Computed values

4H-silicon carbide, Si-site Pt, 4H polytype, charge state -2, S = 1, at the hexagonal Si site, approximately C_3v symmetry by DD-PBE0 on HSE06 geometries (remark: the ground state is unsure) -> N↑ − N↓ summed over all C atoms 0.97 electrons, N↑ − N↓ summed over all Pt atoms 0.73 electrons, N↑ − N↓ summed over all Si atoms 0.31 electrons